{"formula": "gas-phase dissociative electron attachment e⁻ + RhCp(NCMe) → Rh(NCMe) + Cp⁻", "case": "NCMe: acetonitrile", "xc": "B2GP-PLYP-D3(BJ)//ωB97X-D3(BJ)", "remark": "not checked against measurements", "thermochemical threshold energy at 0 K [eV]": 1.35}
{"formula": "dissociative electron attachment to gas-phase WH2Cl2 yielding Cl⁻ and WH2Cl", "xc": "CCSD(T)//ωB97X-D3(BJ)", "remark": "not checked against measurements", "thermochemical threshold energy at 0 K [eV]": 0.88}
{"formula": "gas-phase dissociative electron attachment e⁻ + BH(NHMe)2 → B(NHMe)2⁻ + H", "xc": "r2SCAN-D4//ωB97X-D3(BJ)", "remark": "not checked against measurements", "thermochemical threshold energy at 0 K [eV]": 4.35}
{"formula": "dissociative electron attachment to gas-phase PHF yielding H⁻ and PF", "xc": "CCSD(T)//ωB97X-D3(BJ)", "remark": "not checked against measurements", "thermochemical threshold energy at 0 K [eV]": 2.33}
{"formula": "the gas-phase ion-pair formation e⁻ + InCl3(NH3) → InCl3⁻ + NH3⁺ + e⁻", "xc": "PBE0-D3(BJ)//ωB97X-D3(BJ)", "remark": "not checked against measurements", "thermochemical threshold energy at 0 K [eV]": 8.79}
{"formula": "dissociative electron attachment to gas-phase C2F5CH2OH yielding CF3CF2CH2O⁻ + H", "case": "parent molecule: 2,2,3,3,3-pentafluoro-1-propanol", "xc": "r2SCAN-D4//ωB97X-D3(BJ)", "remark": "not checked against measurements", "thermochemical threshold energy at 0 K [eV]": 1.75}
{"formula": "the gas-phase dissociative ionization e⁻ + AlMe2I → AlMeI + CH3⁺ + 2 e⁻", "xc": "r2SCAN-D4//ωB97X-D3(BJ)", "remark": "not checked against measurements", "thermochemical threshold energy at 0 K [eV]": 13.35}
{"formula": "e + Rh(OAc)3 → OAc + Rh(OAc)2+ + 2e (dissociative ionization, gas phase)", "xc": "B2GP-PLYP-D3(BJ)//ωB97X-D3(BJ)", "remark": "not checked against measurements; a ground state's spin is unsure", "thermochemical threshold energy at 0 K [eV]": 11.55}
{"formula": "gas-phase dissociative electron attachment e⁻ + Ge(OEt)2 → Ge(OEt)⁻ + OEt", "xc": "PBE0-D3(BJ)//ωB97X-D3(BJ)", "remark": "not checked against measurements; a structure keeps a stray imaginary mode", "thermochemical threshold energy at 0 K [eV]": 2.99}
{"formula": "the gas-phase dissociative electron attachment e⁻ + AlCl2(StBu) → AlCl2 + StBu⁻", "xc": "r2SCAN-D4//ωB97X-D3(BJ)", "remark": "not checked against measurements", "thermochemical threshold energy at 0 K [eV]": 1.73}
{"formula": "the gas-phase ion-pair formation e⁻ + HCOOMe → CH2OCHO⁺ + H⁻ + e⁻", "case": "parent molecule: methyl formate", "xc": "r2SCAN-D4//ωB97X-D3(BJ)", "remark": "not checked against measurements", "thermochemical threshold energy at 0 K [eV]": 11.36}
{"formula": "gas-phase dissociative electron attachment e⁻ + MoCp(OMe) → Mo(OMe) + Cp⁻", "xc": "ωB97M-V//ωB97X-D3(BJ)", "remark": "not checked against measurements", "thermochemical threshold energy at 0 K [eV]": 2.42}
{"formula": "gas-phase ion-pair formation e⁻ + InMeF → InMe⁺ + F⁻ + e⁻", "xc": "B2GP-PLYP-D3(BJ)//ωB97X-D3(BJ)", "remark": "not checked against measurements", "thermochemical threshold energy at 0 K [eV]": 7.57}
{"formula": "fragmentation of the vapor-phase SnCl2(py) complex on electron capture into a SnCl2⁻ ion and a pyridine molecule", "case": "py: pyridine", "xc": "PBE0-D3(BJ)//ωB97X-D3(BJ)", "remark": "not checked against measurements", "thermochemical threshold energy at 0 K [eV]": -0.60}
{"formula": "gas-phase ion-pair formation e⁻ + BH3(py) → BH2(py)⁺ + H⁻ + e⁻", "case": "py: pyridine", "xc": "B2GP-PLYP-D3(BJ)//ωB97X-D3(BJ)", "remark": "not checked against measurements", "thermochemical threshold energy at 0 K [eV]": 8.38}
{"formula": "dissociative ionization of gaseous AlCl(NiPr2) by electron impact to give AlCl, rearranged NiPr2⁺ and 2 outgoing electrons", "xc": "ωB97M-V//ωB97X-D3(BJ)", "remark": "not checked against measurements", "thermochemical threshold energy at 0 K [eV]": 6.74}
{"formula": "the gas-phase ion-pair formation e⁻ + MoO2(NMe2) → MoO2⁻ + NMe2⁺ + e⁻", "xc": "ωB97M-V//ωB97X-D3(BJ)", "remark": "not checked against measurements; unsure, as CCSD(T) disagrees; a ground state's spin is unsure; the ion is taken intact, though it has a lower isomer", "thermochemical threshold energy at 0 K [eV]": 10.55}
{"formula": "the gas-phase dissociative electron attachment e⁻ + IrO2Br → IrOBr⁻ + O", "xc": "ωB97M-V//ωB97X-D3(BJ)", "remark": "not checked against measurements; unsure, as CCSD(T) disagrees; a ground state's spin is unsure", "thermochemical threshold energy at 0 K [eV]": 1.98}
{"formula": "the gas-phase dissociative ionization e⁻ + HfCp(NH2)3 → HfCp(NH2)2 + NH2⁺ + 2 e⁻", "xc": "PBE0-D3(BJ)//ωB97X-D3(BJ)", "remark": "not checked against measurements", "thermochemical threshold energy at 0 K [eV]": 15.32}
{"formula": "dissociative electron ionisation of an isolated TaO(NH2)2 molecule giving neutral Ta(NH2)2, O⁺ and 2 outgoing electrons", "xc": "B2GP-PLYP-D3(BJ)//ωB97X-D3(BJ)", "remark": "not checked against measurements", "thermochemical threshold energy at 0 K [eV]": 22.02}
{"formula": "gas-phase dissociative ionization e⁻ + MoO2(Me-amd)2 → MoO2(Me-amd) + Me-amd⁺ (rearranged) + 2 e⁻", "case": "Me-amd: N,N'-dimethylacetamidinato", "xc": "B2GP-PLYP-D3(BJ)//ωB97X-D3(BJ)", "remark": "not checked against measurements", "thermochemical threshold energy at 0 K [eV]": 11.33}
{"formula": "gas-phase dissociative attachment (e + Ir(OH)2 → OH + Ir(OH)⁻)", "xc": "r2SCAN-D4//ωB97X-D3(BJ)", "remark": "not checked against measurements; a ground state's spin is unsure", "thermochemical threshold energy at 0 K [eV]": 2.81}
{"formula": "gas-phase dissociative electron attachment e⁻ + Ni(CO)(CNMe) → Ni(CNMe)⁻ + CO", "case": "CNMe: methyl isocyanide", "xc": "ωB97M-V//ωB97X-D3(BJ)", "remark": "not checked against measurements; the double hybrid and the other functionals disagree; spin-contaminated", "thermochemical threshold energy at 0 K [eV]": 1.91}
{"formula": "gas-phase dissociative electron attachment e⁻ + GeCl3(SMe) → GeCl3⁻ + SMe", "xc": "ωB97M-V//ωB97X-D3(BJ)", "remark": "not checked against measurements", "thermochemical threshold energy at 0 K [eV]": -0.85}
{"formula": "the gas-phase ion-pair formation e⁻ + Si(O)HMe → SiHMe⁺ + O⁻ + e⁻", "xc": "ωB97M-V//ωB97X-D3(BJ)", "remark": "not checked against measurements", "thermochemical threshold energy at 0 K [eV]": 13.23}
{"formula": "formation of [SiH2]⁻ together with rearranged [NiPr2]⁺ by electron impact on SiH2(NiPr2)(g)", "xc": "ωB97M-V//ωB97X-D3(BJ)", "remark": "not checked against measurements", "thermochemical threshold energy at 0 K [eV]": 6.92}
{"formula": "gas-phase ion-pair formation e⁻ + NiMe2 → NiMe⁺ + CH3⁻ + e⁻", "xc": "B2GP-PLYP-D3(BJ)//ωB97X-D3(BJ)", "remark": "not checked against measurements; a ground state's spin is unsure", "thermochemical threshold energy at 0 K [eV]": 9.82}
{"formula": "dissociative electron ionisation of an isolated SiCl(OH) molecule giving neutral Si(OH), Cl⁺ and 2 outgoing electrons", "xc": "B2GP-PLYP-D3(BJ)//ωB97X-D3(BJ)", "remark": "not checked against measurements", "thermochemical threshold energy at 0 K [eV]": 17.46}
{"formula": "gas-phase dissociative ionization e⁻ + MoCp2Me → MoCp2 + CH3⁺ + 2 e⁻", "xc": "r2SCAN-D4//ωB97X-D3(BJ)", "remark": "not checked against measurements", "thermochemical threshold energy at 0 K [eV]": 11.82}
{"formula": "gas-phase dissociative ionization e⁻ + PMe2(OtBu) → PMe(OtBu)⁺ + CH3 + 2 e⁻", "xc": "B2GP-PLYP-D3(BJ)//ωB97X-D3(BJ)", "remark": "not checked against measurements", "thermochemical threshold energy at 0 K [eV]": 9.67}
{"formula": "polar dissociation of an isolated CF3CH2OCF2CHF2 molecule to CHF2CF2OCHCF3⁺ and H⁻ by electron impact", "case": "parent molecule: 1,1,2,2-tetrafluoroethyl 2,2,2-trifluoroethyl ether", "xc": "r2SCAN-D4//ωB97X-D3(BJ)", "remark": "not checked against measurements", "thermochemical threshold energy at 0 K [eV]": 11.77}
{"formula": "dissociative electron attachment to gas-phase MoOCl2 yielding MoOCl⁻ + Cl", "xc": "CCSD(T)//ωB97X-D3(BJ)", "remark": "not checked against measurements; some of this molecule's thresholds have a large triples correction; a ground state's spin is unsure", "thermochemical threshold energy at 0 K [eV]": 2.84}